Relaxed structures from a DFT study of these cases:
- the reaction Ga(HCOO)2* + F* + HCOOH(g) → Ga(HCOO)3* + HF(g) at the added Ga atom (originally bonded to 6 F) on GaF3(01-12) with one added GaF3 unit
- the reaction Ga(HCOO)3* → Ga(HCOO)3(g) at the added Ga atom (originally bonded to 6 F) on GaF3(01-12) with one added GaF3 unit
- the reaction Ga* + 3 F* → GaF3(g) at the added Ga atom (originally bonded to 6 F) on GaF3(01-12) with one added GaF3 unit
- the reaction Ga* + 3 F* + 3 HCOOH(g) → Ga(HCOO)3(g) + 3 HF(g) at the added Ga atom (originally bonded to 6 F) on GaF3(01-12) with one added GaF3 unit
- the etch reaction GaF3(s) + 3 HCOOH(g) → Ga(HCOO)3(g) + 3 HF(g) of bulk GaF3 (R-3c)
- the added Ga atom (originally bonded to 6 F) carrying 2 HCOO (the surface has 2 F fewer) on GaF3(01-12) with one added GaF3 unit
- the added Ga atom (originally bonded to 6 F) carrying 3 HCOO (the surface has 3 F fewer) on GaF3(01-12) with one added GaF3 unit

They can include metastable forms and reference structures, such as a clean host or a free molecule. Learned potentials proposed many of the starting structures, and made any amorphous part.

A slab (C3F144Ga49H3O6), relaxed in r2SCAN+rVV10 with the first 56 atoms held:
205
Lattice="14.2072 0 0 0.9766 14.1736 0 0 0 32.5" pbc="T T F"
F 6.819 0.623 6
F 13.922 0.623 6
F 3.511 4.167 6.001
F 10.614 4.166 6
F 7.306 7.71 6
F 14.411 7.71 6.001
F 3.999 11.253 6.001
F 11.103 11.253 6
F 2.131 0.551 7.268
F 9.235 0.551 7.268
F 4.355 1.89 7.332
F 11.459 1.89 7.331
F 5.927 4.095 7.269
F 13.031 4.095 7.268
F 1.047 5.433 7.332
F 8.151 5.433 7.331
F 2.62 7.638 7.269
F 9.723 7.638 7.268
F 4.843 8.977 7.332
F 11.947 8.977 7.331
F 6.415 11.182 7.269
F 13.519 11.181 7.269
F 1.536 12.52 7.332
F 8.639 12.52 7.331
Ga 0.254 0.226 7.605
Ga 7.357 0.226 7.605
Ga 4.05 3.77 7.606
Ga 11.153 3.77 7.605
Ga 0.742 7.313 7.606
Ga 7.846 7.313 7.605
Ga 4.538 10.857 7.606
Ga 11.642 10.857 7.605
Ga 3.792 0.278 8.02
Ga 10.896 0.278 8.02
Ga 0.484 3.821 8.02
Ga 7.588 3.821 8.02
Ga 4.28 7.365 8.02
Ga 11.384 7.365 8.02
Ga 0.973 10.908 8.02
Ga 8.076 10.908 8.02
F 7.137 2.047 8.249
F 14.241 2.047 8.249
F 2.252 3.317 8.225
F 9.355 3.317 8.225
F 3.829 5.591 8.25
F 10.933 5.591 8.249
F 6.048 6.86 8.226
F 13.151 6.86 8.225
F 7.626 9.134 8.249
F 14.729 9.134 8.25
F 2.74 10.403 8.226
F 9.844 10.403 8.225
F 4.318 12.678 8.249
F 11.421 12.678 8.249
F 6.536 13.947 8.225
F 13.639 13.947 8.225
F 4.573 3.446 9.465
F 11.671 3.435 9.457
F 1.237 7.013 9.499
F 8.376 6.986 9.458
F 5.076 10.536 9.459
F 12.131 10.562 9.508
F 1.756 14.073 9.459
F 8.853 14.081 9.469
F 3.418 0.883 9.709
F 10.511 0.866 9.711
F 7.208 4.426 9.708
F 14.313 4.414 9.709
F 3.921 7.969 9.709
F 11.005 7.979 9.7
F 7.726 11.52 9.713
F 14.803 11.509 9.705
F 12.865 0.883 10.843
F 11.899 5.778 10.841
F 2.962 11.522 10.822
F 5.766 0.893 10.861
F 1.01 2.235 10.861
F 8.11 2.248 10.876
F 2.461 4.421 10.858
F 9.557 4.43 10.852
F 4.831 5.782 10.868
F 6.267 7.982 10.85
F 13.371 7.97 10.919
F 1.518 9.312 10.905
F 8.611 9.338 10.866
F 10.069 11.531 10.943
F 5.303 12.881 10.869
F 12.395 12.862 10.936
Ga 0.462 0.462 11.207
Ga 7.568 0.471 11.22
Ga 4.264 4.016 11.215
Ga 11.364 4.005 11.202
Ga 8.064 7.561 11.2
Ga 4.756 11.1 11.207
Ga 0.972 7.544 11.301
Ga 11.87 11.085 11.314
Ga 11.614 7.552 11.443
Ga 4.022 0.477 11.478
Ga 11.124 0.472 11.475
Ga 0.716 4.004 11.476
Ga 7.815 4.023 11.473
Ga 4.525 7.558 11.479
Ga 1.219 11.097 11.455
Ga 8.314 11.111 11.485
F 2.214 0.058 11.827
F 9.311 0.066 11.842
F 3.735 2.305 11.841
F 10.823 2.303 11.828
F 6.011 3.603 11.836
F 13.104 3.586 11.818
F 0.411 5.815 11.841
F 7.528 5.854 11.834
F 2.74 7.093 11.813
F 9.801 7.142 11.822
F 4.233 9.391 11.834
F 13.636 10.644 11.823
F 6.506 10.69 11.822
F 0.915 12.93 11.82
F 11.309 9.358 11.856
F 8.009 12.94 11.85
F 0.085 1.105 12.973
F 7.192 1.117 12.992
F 10.978 4.641 12.972
F 3.897 4.652 12.989
F 7.718 8.217 12.975
F 4.405 11.753 12.974
F 0.688 8.089 13.094
F 11.578 11.626 13.121
F 4.564 0.147 13.238
F 11.673 0.168 13.225
F 1.25 3.624 13.225
F 8.342 3.675 13.235
F 12.079 7.133 13.197
F 5.102 7.217 13.222
F 1.833 10.811 13.178
F 8.825 10.762 13.247
F 2.475 1.058 14.443
F 13.361 4.57 14.412
F 1.564 5.918 14.405
F 8.641 5.985 14.42
F 3.024 8.142 14.386
F 5.377 9.543 14.447
F 13.909 11.727 14.366
F 9.562 1.082 14.462
F 11.969 2.439 14.468
F 4.843 2.459 14.494
F 6.261 4.574 14.498
F 12.388 9.437 14.473
F 6.768 11.681 14.481
F 2.069 13.103 14.463
F 9.124 13.094 14.517
Ga 11.573 4.231 14.647
Ga 0.671 0.718 14.658
Ga 7.765 0.72 14.679
Ga 4.447 4.259 14.685
Ga 8.221 7.769 14.66
F 10.058 8.08 14.666
Ga 4.962 11.331 14.664
Ga 1.255 7.726 14.892
Ga 12.159 11.282 14.9
Ga 11.899 7.702 15.009
Ga 1.466 11.333 15.005
Ga 4.264 0.69 15.092
Ga 11.37 0.695 15.064
Ga 0.966 4.238 15.068
Ga 8.073 4.229 15.083
Ga 4.751 7.791 15.076
Ga 8.566 11.312 15.091
F 13.67 7.233 15.272
F 0.938 9.548 15.261
F 13.242 0.24 15.369
F 6.124 0.272 15.387
F 0.505 2.38 15.428
F 2.817 3.794 15.403
F 9.932 3.78 15.353
F 4.299 5.938 15.437
F 11.392 5.893 15.449
F 6.605 7.303 15.373
F 8.083 9.435 15.444
F 10.377 10.834 15.371
F 3.321 10.878 15.355
F 4.796 13.008 15.426
F 11.83 13.077 15.37
F 7.607 2.393 15.457
F 3.901 1.228 16.709
F 11.086 1.219 16.71
F 0.526 4.746 16.683
F 7.811 4.851 16.692
O 1.794 7.369 16.704
F 4.514 8.401 16.695
O 12.697 10.888 16.715
F 8.229 11.797 16.736
F 1.177 11.88 16.661
O 11.761 8.133 16.848
H 13.174 12.743 17.464
H 9.955 8.772 17.579
C 13.133 11.662 17.609
C 1.225 7.795 17.729
O 14.421 8.562 17.678
C 11.037 8.665 17.715
H 1.63 7.484 18.697
O 13.487 11.22 18.741
O 11.512 9.098 18.803
Ga 13.377 9.369 18.984
F 13.907 8.853 20.546

A slab (C3F144Ga49H3O6), relaxed in r2SCAN+rVV10 with the first 56 atoms held:
205
Lattice="14.2072 0 0 0.9766 14.1736 0 0 0 32.5" pbc="T T F"
F 6.819 0.623 6
F 13.922 0.623 6
F 3.511 4.167 6.001
F 10.614 4.166 6
F 7.306 7.71 6
F 14.411 7.71 6.001
F 3.999 11.253 6.001
F 11.103 11.253 6
F 2.131 0.551 7.268
F 9.235 0.551 7.268
F 4.355 1.89 7.332
F 11.459 1.89 7.331
F 5.927 4.095 7.269
F 13.031 4.095 7.268
F 1.047 5.433 7.332
F 8.151 5.433 7.331
F 2.62 7.638 7.269
F 9.723 7.638 7.268
F 4.843 8.977 7.332
F 11.947 8.977 7.331
F 6.415 11.182 7.269
F 13.519 11.181 7.269
F 1.536 12.52 7.332
F 8.639 12.52 7.331
Ga 0.254 0.226 7.605
Ga 7.357 0.226 7.605
Ga 4.05 3.77 7.606
Ga 11.153 3.77 7.605
Ga 0.742 7.313 7.606
Ga 7.846 7.313 7.605
Ga 4.538 10.857 7.606
Ga 11.642 10.857 7.605
Ga 3.792 0.278 8.02
Ga 10.896 0.278 8.02
Ga 0.484 3.821 8.02
Ga 7.588 3.821 8.02
Ga 4.28 7.365 8.02
Ga 11.384 7.365 8.02
Ga 0.973 10.908 8.02
Ga 8.076 10.908 8.02
F 7.137 2.047 8.249
F 14.241 2.047 8.249
F 2.252 3.317 8.225
F 9.355 3.317 8.225
F 3.829 5.591 8.25
F 10.933 5.591 8.249
F 6.048 6.86 8.226
F 13.151 6.86 8.225
F 7.626 9.134 8.249
F 14.729 9.134 8.25
F 2.74 10.403 8.226
F 9.844 10.403 8.225
F 4.318 12.678 8.249
F 11.421 12.678 8.249
F 6.536 13.947 8.225
F 13.639 13.947 8.225
F 4.568 3.447 9.467
F 11.68 3.421 9.451
F 1.249 7.014 9.496
F 8.345 7.013 9.49
F 5.068 10.538 9.463
F 12.145 10.558 9.496
F 1.754 14.074 9.462
F 8.854 14.076 9.466
F 3.413 0.882 9.709
F 10.514 0.865 9.713
F 7.206 4.415 9.709
F 14.314 4.416 9.709
F 3.932 7.967 9.715
F 11.004 8.008 9.682
F 7.715 11.509 9.712
F 14.8 11.513 9.704
F 9.562 4.411 10.84
F 11.92 5.767 10.795
F 2.954 11.527 10.83
F 5.763 0.895 10.858
F 12.865 0.881 10.853
F 1.006 2.241 10.868
F 8.114 2.238 10.867
F 2.459 4.425 10.865
F 4.824 5.785 10.879
F 6.274 7.987 10.914
F 13.387 7.982 10.875
F 1.516 9.32 10.909
F 8.61 9.327 10.915
F 10.067 11.523 10.912
F 5.295 12.884 10.873
F 12.396 12.863 10.924
Ga 0.463 0.467 11.208
Ga 7.566 0.467 11.215
Ga 4.267 4.018 11.218
Ga 11.367 4.004 11.188
Ga 4.752 11.102 11.212
Ga 8.072 7.549 11.283
Ga 0.973 7.551 11.295
Ga 11.863 11.084 11.288
Ga 11.628 7.544 11.397
Ga 4.021 0.481 11.477
Ga 11.122 0.468 11.479
Ga 0.715 4.014 11.477
Ga 7.818 4.009 11.474
Ga 4.526 7.564 11.491
Ga 1.212 11.104 11.454
Ga 8.309 11.107 11.479
F 2.21 0.065 11.833
F 9.312 0.063 11.844
F 3.728 2.308 11.841
F 10.837 2.3 11.833
F 6.009 3.588 11.833
F 13.106 3.597 11.826
F 0.412 5.828 11.842
F 7.525 5.822 11.844
F 2.732 7.111 11.827
F 9.842 7.084 11.772
F 4.217 9.398 11.838
F 11.334 9.351 11.845
F 6.496 10.697 11.831
F 13.628 10.659 11.827
F 0.916 12.933 11.831
F 8.003 12.943 11.833
F 0.08 1.114 12.977
F 7.192 1.117 12.986
F 3.887 4.65 12.992
F 10.984 4.649 12.954
F 4.38 11.76 12.976
F 12.22 7.093 13.107
F 0.668 8.117 13.105
F 7.789 8.112 13.076
F 11.56 11.66 13.089
F 11.665 0.144 13.238
F 4.556 0.154 13.241
F 1.23 3.645 13.238
F 8.358 3.643 13.23
F 5.067 7.221 13.241
F 1.801 10.79 13.191
F 8.847 10.811 13.226
F 10.136 8.171 14.24
F 2.472 1.069 14.448
F 8.685 5.942 14.41
F 1.481 5.95 14.425
F 12.426 9.467 14.413
F 13.894 11.728 14.389
F 9.577 1.068 14.478
F 11.967 2.433 14.453
F 4.835 2.466 14.506
F 6.266 4.574 14.462
F 13.342 4.581 14.47
F 3.006 8.143 14.452
F 5.357 9.563 14.458
F 6.752 11.729 14.454
F 2.062 13.108 14.456
F 9.144 13.109 14.487
Ga 11.552 4.224 14.631
Ga 0.674 0.73 14.657
Ga 7.768 0.725 14.673
Ga 4.458 4.271 14.684
Ga 4.959 11.347 14.66
Ga 8.367 7.743 14.842
Ga 11.84 7.727 14.84
Ga 12.127 11.287 14.843
Ga 1.226 7.764 14.889
Ga 1.47 11.345 15
Ga 4.268 0.694 15.095
Ga 11.378 0.688 15.073
Ga 0.959 4.241 15.084
Ga 8.075 4.24 15.07
Ga 4.794 7.793 15.091
Ga 8.552 11.338 15.066
F 13.252 0.246 15.375
F 6.124 0.273 15.381
F 0.503 2.39 15.443
F 7.615 2.391 15.446
F 2.81 3.822 15.397
F 9.946 3.776 15.382
F 11.358 5.94 15.361
F 6.633 7.321 15.361
F 13.589 7.371 15.352
F 8.069 9.519 15.351
F 0.901 9.569 15.354
F 10.383 10.844 15.354
F 3.306 10.896 15.358
F 4.778 13.018 15.432
F 11.884 13.045 15.44
F 4.309 5.936 15.45
O 9.218 7.528 16.63
F 3.895 1.229 16.712
F 11.105 1.227 16.714
F 0.542 4.757 16.712
F 7.774 4.79 16.698
O 1.668 7.379 16.711
O 11.377 8.208 16.725
F 4.514 8.379 16.712
O 12.683 10.723 16.704
F 1.147 11.898 16.653
F 8.252 11.879 16.702
C 10.212 7.876 17.255
C 13.268 11.427 17.64
H 13.337 12.508 17.552
C 1.038 7.331 17.777
Ga 12.782 9.093 17.97
O 14.116 7.852 18.053
H 10.188 7.927 18.345
H 1.498 6.776 18.599
O 13.624 10.783 18.636
F 11.706 8.907 19.33

A slab (C3F144Ga49H3O6), relaxed in r2SCAN+rVV10 with the first 56 atoms held:
205
Lattice="14.2072 0 0 0.9766 14.1736 0 0 0 32.5" pbc="T T F"
F 6.819 0.623 6
F 13.922 0.623 6
F 3.511 4.167 6.001
F 10.614 4.166 6
F 7.306 7.71 6
F 14.411 7.71 6.001
F 3.999 11.253 6.001
F 11.103 11.253 6
F 2.131 0.551 7.268
F 9.235 0.551 7.268
F 4.355 1.89 7.332
F 11.459 1.89 7.331
F 5.927 4.095 7.269
F 13.031 4.095 7.268
F 1.047 5.433 7.332
F 8.151 5.433 7.331
F 2.62 7.638 7.269
F 9.723 7.638 7.268
F 4.843 8.977 7.332
F 11.947 8.977 7.331
F 6.415 11.182 7.269
F 13.519 11.181 7.269
F 1.536 12.52 7.332
F 8.639 12.52 7.331
Ga 0.254 0.226 7.605
Ga 7.357 0.226 7.605
Ga 4.05 3.77 7.606
Ga 11.153 3.77 7.605
Ga 0.742 7.313 7.606
Ga 7.846 7.313 7.605
Ga 4.538 10.857 7.606
Ga 11.642 10.857 7.605
Ga 3.792 0.278 8.02
Ga 10.896 0.278 8.02
Ga 0.484 3.821 8.02
Ga 7.588 3.821 8.02
Ga 4.28 7.365 8.02
Ga 11.384 7.365 8.02
Ga 0.973 10.908 8.02
Ga 8.076 10.908 8.02
F 7.137 2.047 8.249
F 14.241 2.047 8.249
F 2.252 3.317 8.225
F 9.355 3.317 8.225
F 3.829 5.591 8.25
F 10.933 5.591 8.249
F 6.048 6.86 8.226
F 13.151 6.86 8.225
F 7.626 9.134 8.249
F 14.729 9.134 8.25
F 2.74 10.403 8.226
F 9.844 10.403 8.225
F 4.318 12.678 8.249
F 11.421 12.678 8.249
F 6.536 13.947 8.225
F 13.639 13.947 8.225
F 4.57 3.445 9.466
F 11.673 3.436 9.456
F 1.235 7.012 9.501
F 8.371 6.99 9.46
F 5.077 10.535 9.458
F 12.136 10.562 9.506
F 1.756 14.07 9.461
F 8.852 14.081 9.469
F 3.414 0.881 9.709
F 10.519 0.863 9.714
F 7.207 4.424 9.708
F 14.317 4.41 9.712
F 3.914 7.974 9.706
F 11.014 7.979 9.702
F 7.727 11.514 9.715
F 14.791 11.526 9.695
F 9.555 4.429 10.849
F 11.907 5.778 10.841
F 6.263 7.982 10.848
F 2.963 11.52 10.809
F 5.765 0.892 10.858
F 12.872 0.875 10.852
F 1.011 2.231 10.874
F 8.109 2.248 10.878
F 2.459 4.419 10.862
F 4.824 5.783 10.865
F 13.375 7.974 10.919
F 1.516 9.31 10.891
F 8.61 9.338 10.874
F 10.071 11.532 10.941
F 5.302 12.88 10.87
F 12.402 12.861 10.935
Ga 0.466 0.458 11.209
Ga 7.568 0.47 11.221
Ga 4.263 4.016 11.216
Ga 11.363 4.008 11.202
Ga 8.063 7.561 11.209
Ga 4.759 11.1 11.205
Ga 0.967 7.542 11.305
Ga 11.87 11.085 11.309
Ga 1.217 11.094 11.423
Ga 4.024 0.478 11.476
Ga 11.124 0.47 11.482
Ga 0.714 4.003 11.483
Ga 7.815 4.023 11.476
Ga 4.521 7.561 11.469
Ga 11.616 7.55 11.454
Ga 8.317 11.109 11.492
F 2.216 0.051 11.828
F 9.311 0.061 11.839
F 3.734 2.304 11.842
F 10.824 2.303 11.822
F 6.009 3.602 11.834
F 13.105 3.582 11.817
F 0.412 5.815 11.849
F 7.524 5.852 11.835
F 2.736 7.1 11.814
F 9.803 7.131 11.81
F 4.229 9.394 11.83
F 13.643 10.646 11.821
F 6.504 10.691 11.825
F 0.935 12.919 11.836
F 8.006 12.939 11.846
F 11.315 9.362 11.856
F 0.089 1.08 12.987
F 7.185 1.115 12.988
F 10.979 4.643 12.966
F 3.893 4.654 12.989
F 7.7 8.203 12.979
F 4.386 11.753 12.974
F 0.692 8.101 13.104
F 1.851 10.786 13.148
F 11.594 11.635 13.115
F 4.555 0.142 13.239
F 11.677 0.171 13.229
F 1.247 3.625 13.234
F 8.337 3.685 13.239
F 5.082 7.221 13.217
F 12.119 7.152 13.197
F 8.841 10.766 13.25
F 13.939 11.762 14.349
F 2.46 1.035 14.436
F 9.558 1.084 14.44
F 11.973 2.442 14.443
F 13.361 4.568 14.414
F 1.563 5.929 14.41
F 3.003 8.176 14.397
F 5.357 9.553 14.448
F 6.77 11.677 14.449
F 4.83 2.458 14.493
F 6.255 4.576 14.493
F 8.637 5.99 14.47
F 10.068 8.099 14.469
F 12.407 9.466 14.507
F 9.125 13.096 14.499
Ga 11.567 4.227 14.645
F 2.055 13.095 14.615
Ga 0.657 0.743 14.683
Ga 7.766 0.717 14.676
Ga 4.446 4.264 14.685
Ga 8.249 7.786 14.669
Ga 4.973 11.341 14.656
Ga 1.231 7.716 14.908
Ga 1.473 11.314 14.923
Ga 12.161 11.312 14.895
Ga 11.871 7.719 15.02
Ga 4.264 0.69 15.089
Ga 11.36 0.708 15.078
Ga 8.069 4.226 15.096
Ga 0.96 4.251 15.078
Ga 4.748 7.793 15.058
Ga 8.58 11.317 15.101
F 9.925 3.773 15.349
F 13.652 7.237 15.285
F 0.854 9.564 15.277
F 3.296 10.889 15.342
F 6.116 0.27 15.378
F 13.236 0.258 15.388
F 2.817 3.805 15.404
F 11.377 5.89 15.419
F 4.295 5.95 15.433
F 6.603 7.338 15.357
F 8.112 9.449 15.443
F 10.4 10.877 15.395
F 4.793 13.001 15.432
F 11.834 13.093 15.361
F 0.51 2.395 15.454
F 7.597 2.386 15.451
F 12.838 11.05 16.63
F 3.872 1.217 16.702
F 11.052 1.307 16.688
F 0.529 4.759 16.689
F 7.761 4.806 16.711
O 1.796 7.446 16.69
F 4.496 8.408 16.683
F 1.125 11.62 16.711
F 8.165 11.849 16.708
O 11.286 8.117 16.781
O 13.26 8.739 17.567
C 2.062 8.144 17.701
C 12.014 8.598 17.692
Ga 14.28 10.338 17.733
O 1.631 9.29 18
H 2.75 7.693 18.419
H 11.521 8.891 18.621
O 14.264 11.423 19.201
O 12.234 10.649 19.745
C 13.176 11.385 19.937
H 13.214 12.108 20.764

A slab (C3F144Ga49H3O6), relaxed in r2SCAN+rVV10 with the first 56 atoms held:
205
Lattice="14.2072 0 0 0.9766 14.1736 0 0 0 32.5" pbc="T T F"
F 6.819 0.623 6
F 13.922 0.623 6
F 3.511 4.167 6.001
F 10.614 4.166 6
F 7.306 7.71 6
F 14.411 7.71 6.001
F 3.999 11.253 6.001
F 11.103 11.253 6
F 2.131 0.551 7.268
F 9.235 0.551 7.268
F 4.355 1.89 7.332
F 11.459 1.89 7.331
F 5.927 4.095 7.269
F 13.031 4.095 7.268
F 1.047 5.433 7.332
F 8.151 5.433 7.331
F 2.62 7.638 7.269
F 9.723 7.638 7.268
F 4.843 8.977 7.332
F 11.947 8.977 7.331
F 6.415 11.182 7.269
F 13.519 11.181 7.269
F 1.536 12.52 7.332
F 8.639 12.52 7.331
Ga 0.254 0.226 7.605
Ga 7.357 0.226 7.605
Ga 4.05 3.77 7.606
Ga 11.153 3.77 7.605
Ga 0.742 7.313 7.606
Ga 7.846 7.313 7.605
Ga 4.538 10.857 7.606
Ga 11.642 10.857 7.605
Ga 3.792 0.278 8.02
Ga 10.896 0.278 8.02
Ga 0.484 3.821 8.02
Ga 7.588 3.821 8.02
Ga 4.28 7.365 8.02
Ga 11.384 7.365 8.02
Ga 0.973 10.908 8.02
Ga 8.076 10.908 8.02
F 7.137 2.047 8.249
F 14.241 2.047 8.249
F 2.252 3.317 8.225
F 9.355 3.317 8.225
F 3.829 5.591 8.25
F 10.933 5.591 8.249
F 6.048 6.86 8.226
F 13.151 6.86 8.225
F 7.626 9.134 8.249
F 14.729 9.134 8.25
F 2.74 10.403 8.226
F 9.844 10.403 8.225
F 4.318 12.678 8.249
F 11.421 12.678 8.249
F 6.536 13.947 8.225
F 13.639 13.947 8.225
F 4.569 3.446 9.467
F 11.678 3.423 9.451
F 1.252 7.012 9.493
F 8.347 7.013 9.491
F 5.067 10.539 9.464
F 12.146 10.555 9.492
F 1.753 14.074 9.462
F 8.853 14.077 9.465
F 3.411 0.882 9.709
F 10.512 0.868 9.712
F 7.206 4.417 9.709
F 14.313 4.414 9.709
F 3.936 7.968 9.715
F 11.003 8.004 9.684
F 7.712 11.511 9.711
F 14.807 11.507 9.709
F 9.56 4.415 10.841
F 11.918 5.767 10.798
F 2.955 11.526 10.835
F 5.76 0.896 10.856
F 12.863 0.883 10.852
F 1.005 2.237 10.868
F 8.113 2.241 10.868
F 2.459 4.421 10.864
F 4.828 5.783 10.877
F 6.278 7.989 10.916
F 13.387 7.979 10.874
F 1.52 9.318 10.917
F 8.608 9.328 10.914
F 10.064 11.522 10.908
F 5.294 12.883 10.875
F 12.394 12.865 10.918
Ga 0.46 0.464 11.209
Ga 7.563 0.47 11.213
Ga 4.267 4.018 11.218
Ga 11.365 4.005 11.189
Ga 4.75 11.101 11.215
Ga 0.976 7.547 11.289
Ga 8.075 7.551 11.283
Ga 11.863 11.084 11.28
Ga 11.63 7.545 11.401
Ga 4.018 0.48 11.477
Ga 11.119 0.47 11.477
Ga 0.714 4.009 11.476
Ga 7.817 4.012 11.474
Ga 4.53 7.562 11.491
Ga 1.215 11.102 11.468
Ga 8.306 11.11 11.476
F 2.209 0.063 11.833
F 9.308 0.064 11.841
F 3.729 2.308 11.841
F 10.832 2.303 11.832
F 6.009 3.591 11.835
F 13.103 3.594 11.824
F 0.413 5.823 11.835
F 7.527 5.826 11.847
F 2.737 7.103 11.82
F 9.842 7.091 11.782
F 4.22 9.395 11.841
F 11.333 9.352 11.842
F 6.494 10.699 11.831
F 13.627 10.656 11.823
F 0.912 12.935 11.831
F 8.001 12.945 11.832
F 0.078 1.104 12.981
F 7.184 1.121 12.982
F 3.887 4.652 12.993
F 10.977 4.654 12.957
F 4.382 11.761 12.981
F 12.205 7.093 13.115
F 0.67 8.1 13.093
F 7.8 8.117 13.082
F 11.555 11.662 13.075
F 4.554 0.157 13.243
F 11.66 0.153 13.234
F 1.228 3.629 13.234
F 8.356 3.65 13.233
F 5.091 7.214 13.236
F 1.808 10.82 13.204
F 8.827 10.809 13.226
F 10.148 8.167 14.3
F 2.462 1.068 14.445
F 13.339 4.586 14.443
F 1.498 5.928 14.395
F 8.684 5.947 14.424
F 3.027 8.128 14.411
F 12.428 9.455 14.407
F 13.893 11.729 14.363
F 9.564 1.073 14.465
F 11.96 2.441 14.463
F 4.831 2.47 14.507
F 6.265 4.577 14.474
F 5.35 9.566 14.457
F 6.742 11.723 14.487
F 2.051 13.107 14.522
F 9.125 13.111 14.486
Ga 11.553 4.236 14.631
Ga 0.662 0.729 14.666
Ga 7.757 0.728 14.669
Ga 4.452 4.273 14.686
Ga 4.94 11.348 14.67
Ga 8.363 7.745 14.847
Ga 12.132 11.293 14.821
Ga 1.253 7.74 14.867
Ga 11.866 7.73 14.862
Ga 1.442 11.339 15.042
Ga 4.257 0.698 15.094
Ga 11.364 0.695 15.073
Ga 0.954 4.237 15.076
Ga 8.073 4.238 15.072
Ga 4.797 7.793 15.083
Ga 8.548 11.338 15.068
F 13.607 7.321 15.327
F 0.932 9.539 15.295
F 10.376 10.846 15.318
F 6.116 0.28 15.385
F 13.232 0.259 15.38
F 0.497 2.39 15.446
F 7.609 2.393 15.445
F 2.805 3.823 15.402
F 9.947 3.789 15.383
F 11.367 5.95 15.388
F 6.632 7.323 15.376
F 8.071 9.514 15.367
F 3.295 10.907 15.387
F 4.77 13.025 15.434
F 11.865 13.054 15.42
F 4.312 5.938 15.453
O 12.618 10.707 16.64
F 3.886 1.236 16.712
F 11.064 1.224 16.714
F 0.502 4.754 16.693
F 7.783 4.779 16.706
O 1.741 7.284 16.683
O 9.195 7.511 16.663
F 4.489 8.392 16.697
F 1.053 11.837 16.694
F 8.283 11.864 16.718
O 11.351 8.194 16.828
C 10.173 7.824 17.319
O 14.297 8.386 17.644
C 1.054 7.553 17.679
C 12.859 11.36 17.696
H 13.001 12.439 17.699
Ga 12.652 8.909 18.185
H 10.131 7.805 18.412
H 1.315 7.077 18.628
O 12.898 10.706 18.777
F 11.973 8.056 19.541
